Cu [Fm-3m], P-S complex formed by replacing two Cu atoms with one P and one S, 108-site supercell, pair separation 3.69 Å, lattice-site separation 3.57 Å, 4 common host neighbors / r2SCAN (remark: this method missed its lab check on indium's pairs in Cu and Ag) / E_bind (> 0 attractive, < 0 repulsive) 0.083 eV
wurtzite AlN with Mg on 12.5% of the cation sites and Hf on 12.5% of the cation sites, with the dopants filling whole columns along c, stress-free, Al36Mg6Hf6N48 cell / HSE06 (remark: this method missed its lab check) / calculated VBM–CBM gap (counting any defect levels) 4.7 eV
splitting of chemisorbed SiI2 into adsorbed SiI and an iodine adatom on Si-terminated NbSi2(10-12) / rev-vdW-DF2 (remark: not checked against measurements; the surface itself rearranges; a pose with a barely broken bond is lower) / reaction energy with each species adsorbed separately -0.95 eV
reaction Pt(MeCp)* → Pt* + (MeCp)* on Pt(111) / optB88-vdW//rev-vdW-DF2 (remark: this method puts whole depositions too far uphill) / reaction energy with each species adsorbed separately 0.26 eV
amorphous mixed oxide of indium, gallium and zinc in the atomic proportions 1:2:1, In atom (bonded to 6 O; 3.55 Å from the defect) at an O vacancy (charge +2; the missing O was bonded to 2 In and 1 Ga; nearest metals In at 2.4 Å, Ga at 2.6 Å, Ga at 2.8 Å, In at 3.0 Å and Ga at 3.2 Å) / r2SCAN (remark: not checked against measurements; a learned potential made the glass; without the cell's charged background, about 0.2 eV higher per unit of positive charge; with the core hole its sign may differ) / initial-state In 1s core-level shift (CLS) from the mean In binding energy in the defect-free film -0.29 eV / In 1s binding energy shift in the initial-state approximation, relative to the same atom without the defect -0.04 eV
perovskite SrTiO3:Ba (4 Ba_Sr per 8 f.u.), one quasi-random cell, (001) film at +2% biaxial strain, space group Ama2, pseudocubic axes a ≤ b / LDA (remark: the same calculation in PBEsol on the r2SCAN+rVV10 structure missed its lab check; for one orientation of the dopants) / optical dielectric constant along the a axis 5.78 / ε∞ (E ∥ b) 5.78 / ε∞ along c 6.28
Zn(C2H5)(hfac) species adsorbed on a (0001)-oriented ruthenium surface, hfac: hexafluoroacetylacetonate / rev-vdW-DF2 / ΔZPE_ads -0.08 eV / q_Bader(ads) -0.98 e / work function change upon adsorption at one adsorbate per 1.59 nm² -0.08 eV / highest harmonic vibrational frequency of the adsorbate 3046 1/cm
elementary step *CH3O → *CH3 + *O over Sc/Si-terminated ScSi(010) (lattice parameters ordered c < a < b) / harmonic transition-state theory on rev-vdW-DF2 (remark: this method missed its lab check on barriers; the program warned about an electronic state) / log10(k_rev/s⁻¹) at 300 °C, per site at unit coverages -7.4
gas-phase reaction [In(nPr)3]2 → 2 In(nPr)3 / r2SCAN-D4//PBE0-D3(BJ) (remark: the dimer is a loose pair) / 298 K dissociation enthalpy 31.9 kJ/mol
gaseous Ti(SiH3)(OMe)3⁻, doublet, anion of: trimethoxo(silyl)titanium / ωB97X-D3(BJ) / ZPE correction 3.978 eV
InGaZnO4 (amorphous, quench rate = 3 K/ps), Zn atom (neighbours O at 1.91, 1.94, 1.95 and 2.12 Å; H at 1.82 Å; nearest metal In at 3.22 Å; 1.82 Å from the defect) at interstitial H (charge 0; as H on metal; nearest metals Zn at 1.8 Å, Ga at 2.7 Å, Zn at 2.8 Å, Ga at 3.1 Å and Ga at 3.2 Å) / HSE06 on r2SCAN geometries (remark: a learned potential made the glass; the isotropic part lacks core polarization; this form is never the stable one in HSE06) / contact hyperfine coupling to the Zn-67 nucleus -48.3 MHz / zinc-67 principal hyperfine parameter A of smallest magnitude -29.5 MHz / ⁶⁷Zn hyperfine coupling Ayy (intermediate-magnitude principal value) -53.6 MHz / ⁶⁷Zn hyperfine principal value (largest in magnitude) -61.8 MHz
(0001)-oriented α-quartz SiO2 taken from a bare surface of siloxane bridges to a loading of 0.7 adsorbed HF per nm², reaction HF(g) → HF(surface, split or whole), surface area of 1.44 nm² per cell / HSE06//r2SCAN+rVV10 (remark: not checked against measurements; a rebuilt layer, which a real surface needn't reach) / average reaction energy from zero to this coverage -1.26 eV
amorphous HfO2 with 6.7 OH per nm², reaction O-H* + Ta(NMe2)5 → O-Ta(NMe2)4* + HNMe2 (first ligand exchange), 1.19 nm² cell / transition-state theory on ωB97M-V//r2SCAN+rVV10 (remark: r2SCAN+rVV10 missed its lab check on barriers; a barrierless path may exist; a more strongly bound state lies off this path; one patch of a glass that a learned potential made) / log k (base 10, s⁻¹) referenced to the adsorbed state, T = 100 °C 10.3 / log k (base 10, s⁻¹) referenced to the adsorbed state, T = 200 °C 10.6 / log k (base 10, s⁻¹) referenced to the adsorbed state, T = 300 °C 10.8 / log k (base 10, s⁻¹) referenced to the adsorbed state, T = 400 °C 10.9
zinc-blende InP, Se replacing P / DD-RSH-CAM + a hydrogenic model with r2SCAN's band mass (remark: this method missed its lab check) / charge-state transition level (+/0) referenced to the VBM 1.45 eV / charge-state transition level (+/0) under the CBM 0.00 eV [measured: InP (F-43m): defect level below the conduction band = 7 meV (for Se, donor)]
ZrCp(NMe2)3 adsorbed on Si(111), with one H on each top Si atom, molecular adsorption, coverage 0.87 nm⁻² / r2SCAN+rVV10 / total Bader charge summed over the adsorbate atoms, net of nuclear charge 0.00 e / adsorption-induced vacuum level shift -0.17 eV
interstitial H in amorphous In-Ga-Zn oxide (In:Ga:Zn = 1:1:2), 162-atom sample no. 4 / HSE06 (relaxed in HSE06) (remark: a learned potential made the glass; the activation energy is too high, to judge by measurements) / percolation threshold energy for long-range hopping above the most stable site, charge state +1 1.57 eV